{"compound": "an interstitial O2 molecule in amorphous In-Ga oxide (In:Ga = 1:2)", "system": "mean over sites beside voids", "method": "HSE", "remark": "a learned potential made the glass; not checked against measurements; it may sooner change its charge at most sites; a lower hop is often missed; one hop doesn't show how mobile it is; the sites that gave a value needn't be typical", "lowest single-hop barrier (charge 0, O2 moves to another place) [eV]": 1.59}
{"compound": "wurtzite GaN", "space_group": "P63mc", "system": "Al on Ga's site next to Li on Ga's site, net spin 1 μB at charge -1 and 0 μB at charge -2", "method": "HISS", "remark": "such values missed their lab check", "relaxation energy (charge -1, from the geometry of charge -2) [eV]": 0.84, "Huang Rhys factor (charge -1, from the geometry of charge -2)": 19, "effective phonon energy (charge -1, along the -1/-2 configuration coordinate) [meV]": 39, "relaxation energy (charge -2, from the geometry of charge -1) [eV]": 0.92, "Huang Rhys factor (charge -2, from the geometry of charge -1)": 19, "effective phonon energy (charge -2, along the -1/-2 configuration coordinate) [meV]": 45}
{"compound": "polar orthorhombic (Pca21) ZrO2", "system": "(101) film at +2% biaxial strain, lowest unconstrained path found for polarization reversal in 32 formula units", "method": "LDA", "remark": "not checked against measurements; its saddle is one of uniform reversal", "switching barrier [meV per formula unit]": 24.5}
{"compound": "H-terminated Si0.5Ge0.5(100)-(2×1) (one H per dimer atom)", "system": "surface Ge atom (bonded to 2 H and 2 Si; 0.1 Å above the adsorbate-free surface's top heavy atom) beside intact adsorbed NH, coverage 0.82 per nm²", "method": "r²SCAN+rVV10", "remark": "one random arrangement of the alloy; at best metastable, as a reacted form is lower; a bond of the surface opens", "shortest bond length Ge-H [Å]": 1.53, "longest bond length Ge-H [Å]": 1.54, "shortest bond length Ge-Si [Å]": 2.38, "longest bond length Ge-Si [Å]": 2.39}
{"compound": "p(2×2) asymmetric-dimer reconstruction of clean Ge(100)", "system": "Se atom (in HSe; bonded to H, and to Ge of the surface) of reacted H2Se (split into HSe (on Ge) and H (on Ge)), coverage 0.78 per nm²", "method": "HSE06 ΔSCF on r²SCAN+rVV10 geometries", "remark": "not checked against measurements; other products may be lower", "core-level Se 3d5/2 binding-energy shift (relative to Se bonded to 2 H in gaseous H2Se) [eV]": -3.47}
{"compound": "amorphous indium-gallium oxide (1:1 In:Ga)", "system": "O atom (bonded to 1 In and 2 Ga; 2.82 Å from the defect) at an O vacancy holding one H (charge +1; as H on metal; the missing O was bonded to 1 In and 2 Ga; nearest metals Ga at 1.6 Å, In at 2.2 Å, Ga at 2.8 Å, In at 3.4 Å and Ga at 3.6 Å)", "method": "LAK on r²SCAN geometries", "remark": "such values missed their lab check; a learned potential made the glass; includes a lasting rearrangement of the glass", "quadrupole coupling C_Q of ¹⁷O [MHz]": 5.34}
{"compound": "gas-phase ion-pair formation e⁻ + Te(NMe2)2 → Te(NMe2)⁻ + NMe2⁺ (rearranged) + e⁻", "method": "PBE0-D3(BJ)//ωB97X-D3(BJ)", "remark": "not checked against measurements", "thermochemical threshold energy at 0 K [eV]": 6.00}
{"compound": "Zn2SnO4 (P4122) with Ta replacing 12.5% of the Sn atoms, i.e. 1.5×10²¹ Ta atoms per cm³", "system": "periodic array of neutral dopants, at the undoped r2SCAN lattice, no spin-orbit coupling", "method": "HSE06 on r²SCAN geometries", "remark": "not checked against measurements", "mean energy of the Ta d level in the conduction band (above the valence band edge) [eV]": 5.58, "bottom of the Ta d level in the conduction band (above the valence band edge) [eV]": 5.17, "top of the Ta d level in the conduction band (above the valence band edge) [eV]": 5.88, "filling of the Ta d level in the conduction band [%]": 0.0, "share on Ta of the Ta d level in the conduction band [%]": 49}
{"compound": "amorphous oxide with a metal composition of In:Ga:Zn = 3:1:1", "system": "In atom (bonded to 6 O at 2.05 to 2.45 Å), defect-free, quenched sample 5", "method": "r²SCAN", "remark": "such values missed their lab check, which had only other elements; a learned potential made the glass", "quadrupole coupling C_Q of ¹¹⁵In [MHz]": -397, "field-gradient asymmetry η": 0.14}
{"compound": "aq. reaction producing SiH2(OH)(ONH2) + SiH4 from NH2OH + SiH2(OH)(SiH3)", "system": "undissociated molecules at 1 mol/L in pure water, no explicit solvent", "method": "LC-ωPBE-D3(BJ)/SMD//B3LYP-D4", "remark": "checked against only a few measurements", "Gibbs energy of reaction at 25 °C [kJ/mol]": -92.3}
{"compound": "gas-phase bond fission of FeCl(CO)3 yielding Fe(CO)3 + Cl", "method": "CCSD(T)//ωB97X-D3(BJ)", "remark": "not checked against measurements; some of this molecule's thresholds have a large triples correction; a ground state's spin is unsure; spin-contaminated", "bond dissociation energy at 0 K [eV]": 3.60}
{"compound": "interfacial Co at coincident Mo(110)/TiN(001)", "system": "one solute atom per 0.84 nm², matched at 12:10 surface cells, rotated by 26.2°, TiN strained by -1.9% and -4.1%", "method": "RPBE", "remark": "not checked against measurements; an idealized interface, with no sites tried inside the TiN", "segregation energy from a substitutional site in bulk Mo (negative if bound) (most stable site) [eV]": -1.47}
{"compound": "bulk crystalline LiF", "space_group": "Fm-3m", "system": "etch reaction LiF(s) + Htfac(g) → Li(tfac)(g) + HF(g) (tfac = trifluoroacetylacetonate)", "method": "rev-vdW-DF2//r²SCAN+rVV10", "remark": "only r2SCAN+rVV10 has a lab check's verdict", "overall reaction energy per atom removed [eV]": 1.95}
{"compound": "amorphous indium-gallium oxide (1:5 In:Ga)", "system": "Ga atom (with a share of the trapped electrons; neighbours O at 1.89, 1.90 and 1.93 Å; nearest metal Ga at 2.56 Å; 1.77 Å from the defect) at an O vacancy (charge 0; the missing O was bonded to 3 Ga; nearest metals Ga at 1.5 Å, Ga at 1.8 Å, Ga at 2.4 Å, Ga at 2.9 Å and In at 3.6 Å)", "method": "r²SCAN", "remark": "a learned potential made the glass", "gain of s electrons in the atom's sphere (relative to the same atom without the defect)": 0.09}
{"compound": "additional F atom in a-Ta75Si25", "system": "mean over cells, most stable site half filled in equilibrium with ideal F2 gas", "method": "r²SCAN", "remark": "not checked against measurements; a most stable site has a host atom moved to another place, and a lower one may have been missed; a learned potential made the glass", "log10 of the gas pressure in bar (25 °C)": -75.0, "log10 of the gas pressure in bar (100 °C)": -58.1, "log10 of the gas pressure in bar (400 °C)": -28.3}
{"compound": "the gas-phase ligand exchange Hf(N(CH3)2)3Cp + SiH2Cl2 → Hf(N(CH3)2)2CpCl + SiH2ClN(CH3)2", "method": "ωB97M-V//ωB97X-D3(BJ)", "remark": "not checked against measurements", "activation enthalpy at 298 K (from separated reactants, singlet path) [kJ/mol]": -4.4}
{"compound": "(OH + H)/AlN(10-10) (1 OH per top Al site, 1 H per top N site)", "system": "etch step *Al + *NH + HCl(g) + H2O(g) → *Al-Cl + *NH-H + H2O(g) (HCl splitting its H-Cl bond over Al and NH, with H2O as the proton's relay), 0.93 nm² cell", "method": "RPBE//r²SCAN+rVV10", "remark": "not checked against measurements; the surface is metastable, as it has a lower form", "co-adsorption energy of both molecules before reaction (negative if bound) [eV]": -0.14, "reaction energy (from the separated reactants to the separated products) [eV]": 2.33, "reaction energy (from the separated reactants to the adsorbed products, before desorption) [eV]": 2.29}
{"compound": "Se vacancy with added F near the interface of h-BN on monolayer WSe2", "system": "1.6 Å into the monolayer WSe2 from interface 1", "method": "HSE06+D3(BJ)", "remark": "one site in one model", "net spin moment (charge state -2) [μB]": 1, "length of the F atom's shortest bond, to W (charge state -2) [Å]": 2.189, "intrinsic atomic orbital (IAO) charge of the F atom (charge state -2) [e]": -0.57, "largest Hirshfeld spin of one atom, on W (charge state -2) [μB]": 0.46}
{"compound": "an O vacancy with added H near the interface of amorphous Al2O3 on amorphous InGaZnO4", "system": "1.2 Å into the amorphous Al2O3 from interface 1", "method": "HISS", "remark": "one site in one model; the defect moves or rebonds away from this site; a lower structure may be missing; the passivant doesn't stay bonded at the defect; includes a wider rearrangement of the stack; its depth differs with its charge; not checked against measurements", "passivation reaction energy (negative if exothermic) exchanging atoms with H2 molecules (Fermi level at mid-gap of amorphous InGaZnO4) [eV]": -1.91}
{"compound": "the reaction AlH(CH3)2* → Al(CH3)2* + H* on Al-terminated Al3Ti(110) precovered with 6.4 I per nm²", "system": "1.4 nm² cell", "method": "harmonic transition-state theory on RPBE//rev-vdW-DF2", "remark": "the surface itself rearranges; the layer rearranges into a lower form than its reference; an adsorbed state may be short-lived; the layer has a lower arrangement that the search missed; the barrier may be far too high, as the path may not begin at the reactant's lowest pose; counts from the reactant's rearranged layer; the top may be too high, as its layer is in a higher form than the reactant's", "log10 of the forward rate constant in s⁻¹ (200 °C)": 7.3, "log10 of the forward rate constant in s⁻¹ (300 °C)": 8.1, "log10 of the forward rate constant in s⁻¹ (400 °C)": 8.7}
{"compound": "the gas-phase ligand exchange GaH(CH3)2 + SiH4 → GaH2(CH3) + SiH3CH3", "method": "PW6B95-D3(BJ)//ωB97X-D3(BJ)", "remark": "not checked against measurements", "reaction enthalpy at 298 K [kJ/mol]": -7.7}
{"compound": "amorphous gallium-zinc oxide (1:5 Ga:Zn)", "system": "Zn atom (bonded to 4 O; 2.74 Å from the defect) at interstitial H (charge -1; as a hydroxyl; nearest metals Zn at 2.3 Å, Zn at 2.4 Å, Zn at 2.5 Å, Ga at 2.5 Å and Zn at 2.7 Å)", "method": "r²SCAN", "remark": "not checked against measurements; a learned potential made the glass; metals trap two of the electrons, and in HSE06 such forms are almost never as stable as charge +1; includes a lasting rearrangement of the glass; without the cell's charged background, about 0.2 eV higher per unit of positive charge; with the core hole its sign may differ", "initial-state Zn 1s binding-energy shift (relative to its element's mean in the defect-free film) [eV]": -0.20, "initial-state Zn 1s binding-energy shift (relative to the same atom without the defect) [eV]": 0.03}
{"compound": "h-BN", "system": "Be-C pair (Be_B–C_N), at the measured lattice, charge 0, spin 1, about C2v symmetry", "method": "HSE", "remark": "the ground state is unsure", "net spin on all the B atoms [electrons]": 0.15, "net spin on all the Be atoms [electrons]": 0.18, "net spin on all the C atoms [electrons]": 1.26, "net spin on all the N atoms [electrons]": 0.41}
{"compound": "α-Al2O3", "space_group": "R-3c, no. 167", "system": "Zn-H pair (Zn_Al–H_i), net spin 2 μB at charge +2 and 1 μB at charge +1", "method": "r²SCAN", "remark": "it has rearranged away from the named sites; one charge would lose its carrier to a band; such energies were too low in their lab check", "vertical emission energy if radiative (electron capture at charge +2) [eV]": 6.55, "vertical photoionization energy (hole release from charge +2) [eV]": 0.60}